Simulation summary

With harmonic transition-state theory on optB88-vdW//rev-vdW-DF2, we obtain for the reaction Ru(Me-amd)2(CO)2* + H* → Ru(Me-amd)(CO)2* + HMe-amd* on Ru(0001) (HMe-amd: N,N'-dimethylacetamidine, Me-amd: N,N'-dimethylacetamidinate) (remark: the same calculation in rev-vdW-DF2 missed its lab check on barriers; the saddle is only one stage's, and another may be higher; the barrier may be far too high, as the path may not begin at the reactant's lowest pose; DFT didn't follow the whole path) a log10 of the forward rate constant in s⁻¹ (200 °C, per site at unit coverages) of -4.3, a log10 of the forward rate constant in s⁻¹ (300 °C, per site at unit coverages) of -0.8 and a log10 of the forward rate constant in s⁻¹ (400 °C, per site at unit coverages) of 1.6.
With harmonic transition-state theory on r2SCAN+rVV10//rev-vdW-DF2, we obtain for the reaction AlH(EtCp)* → AlH* + (EtCp)* on Al-terminated Ni2Al3(10-11) (remark: the same calculation in rev-vdW-DF2 missed its lab check on barriers) a log10 of the forward rate constant in s⁻¹ (200 °C) of 9.3, a log10 of the forward rate constant in s⁻¹ (300 °C) of 9.8, a log10 of the forward rate constant in s⁻¹ (400 °C) of 10.2 and a log10 of the backward rate constant in s⁻¹ (300 °C, per site at unit coverages) of 3.4.
Calculations on RuCl(CO)2* dissociation into RuCl(CO)* and CO* on the Al/Ru-terminated RuAl(110) surface with harmonic transition-state theory on r2SCAN+rVV10//rev-vdW-DF2 (remark: the same calculation in rev-vdW-DF2 missed its lab check on barriers; the slab's lower magnetic state isn't used) yield a log10 of the forward rate constant in s⁻¹ (200 °C) of 11.3, a log10 of the forward rate constant in s⁻¹ (300 °C) of 11.5, a log10 of the forward rate constant in s⁻¹ (400 °C) of 11.7 and a log10 of the backward rate constant in s⁻¹ (300 °C, per site at unit coverages) of 10.8.
Calculations on HfF* dissociation into Hf* and F* on the Si-terminated HfSi (210) slab, axes labelled so that b < c < a with harmonic transition-state theory on rev-vdW-DF2 (remark: this method missed its lab check on barriers) yield a log10 of the forward rate constant in s⁻¹ (200 °C) of -4.0, a log10 of the forward rate constant in s⁻¹ (300 °C) of -1.2, a log10 of the forward rate constant in s⁻¹ (400 °C) of 0.8 and a log10 of the backward rate constant in s⁻¹ (300 °C, per site at unit coverages) of 7.6.